First-principles data

HSE06 run on near-interfacial nitrogen vacancy in the Al2SiO5/GaN(0001) system, 6.2 Å into the GaN from interface 2, the N face, (000-1), of GaN against Al2SiO5, at a site bonded to 4 Ga (remark: one site in one model) finished: net spin polarization N↑ − N↓ in charge state +3 = 0.00 μ_B, R_min(Ga-Ga) across the vacancy (charge +3) = 3.89 Å